DFT results

Crystal & Symmetry & System & Theory & Remark & Length of the shortest B–N bond at the defect center [Å] \\
\hline
wurtzite GaN & P63mc & B on Ga's site next to a vacancy of Ga, charge -3, C1 symmetry & PBEsol at r²SCAN's lattice & the defect has a further local mode, which wasn't calculated; further local modes may be missing & 1.520 \\